First-principles data

Within HSE06+D3(BJ), an antimony atom occupying a tin lattice site in HfS₈Sn₂Ta (space group C2/m) (substituted fraction x = 1/4) is found to have a D(E) averaged from about 0.4 eV below to about 0.4 eV above E_F of 0.230 states/eV per atom.
Within HISS, the (101̄0) face of MoN₂Zr (space group P31m) (6.0 Å thick film) is found to have a calculated E_g^dir of 0.247 eV.
CaCs₂F₆Mn (space group Fm3̄m) was studied in DFT-r2SCAN, where its highest spin magnetic moment among all atomic sites equals 4.457 Bohr magnetons.
Within DFT-r2SCAN, Ag5AuO4 (space group C2/m) is found to have a mean atomic volume of 16.6 A^3/atom.
MgPd₂Zr (space group P4/mmm) was studied in PET-OMAD-S (machine-learned potential), where its bulk modulus B_0 equals 88 GPa.
Zr3CoAl3Sn2 (space group P-62m) was studied in DFT-HSE06, where its calculated VBM–CBM gap equals 0.00 eV.
Within DFT-HSE06, a neutral calcium-on-iron antisite defect in Ba₃CaFe₂O₉ (space group P3̄m1) (30-atom simulation cell) is found to have a calculated widest DOS gap near the Fermi level E_F of 0.215 eV, a calculated energy separation between the highest filled and lowest empty states of 0.000 eV, a net μ_spin per cell of 2 Bohr magnetons and a highest spin magnetic moment among all atomic sites of 2.781 Bohr magnetons.
Ga₄V₂Zr (space group I4/mmm) was studied in DFT-r2SCAN, where its formation energy equals -0.47 eV per atom.
Within DFT-r2SCAN, HfO₆Sc₃ (space group P2₁/m) is found to have a Debye temperature from elastic constants of 584.8 K.
Within DFT-r2SCAN, AgMo₆Pt (space group Pm3̄) is found to have an a-axis length of 5.003 Å.
A silver atom occupying a cadmium lattice site (site 2 of 3) in Cd₃Mg₂Se₆Zn (space group Cm) (substituted fraction x = 1/9) was studied in DFT-r2SCAN, where its calculated widest DOS gap near the Fermi level E_F equals 1.647 eV and its calculated energy separation between the highest filled and lowest empty states equals 0.000 eV.
Within DFT-r2SCAN, Au₂PdPt₃Zn₂ (space group I4mm) is found to have a mean atomic volume of 15.2 A^3/atom.
C₂Ge₅PSi₆Sn₂ (space group Cm) (middle dopant pair) was studied in PET-OMat-S (machine-learned potential), where its defect pairing energy (negative when pairing is favourable) equals 0.040 eV.
A neutral barium vacancy defect in AgBaInP₂ (space group C2/m) (pure-element reservoirs, 30-atom supercell) was studied in DFT-HSE06 (remark: doubtful: it includes the strain energy of another functional's geometry), where its ΔE_f equals 4.31 eV.
Within r²SCAN+rVV10, Bi₂Ga₂Sb₂Te₉ (space group C2/m) is found to have a calculated VBM–CBM gap of 0.00 eV.
Within DFT-HSE06, the (110) face of Ba₂LaO₆Rh (space group Fm3̄m) (6.0 Å thick film) is found to have a highest spin magnetic moment among all atomic sites of 0.940 Bohr magnetons.